r2SCAN+rVV10 gives a random alloy of Mo0.65Hf0.35Se2 (space group R3m) a volume of 22 A^3/atom.
r2SCAN+rVV10 with HSE06 band edges gives Cr on Sn's site in Cu2CdSnTe4 (space group I-42m) a 0–0 transition energy for hole capture starting from charge state -1 of 0.54 eV, a relaxation energy for hole capture in charge state -1 of 0.09 eV, a free-to-bound emission peak (radiative hole capture, initial q = -1) of 0.46 eV and an emission linewidth at 300 K for hole capture by the -1 charge state of 0.16 eV.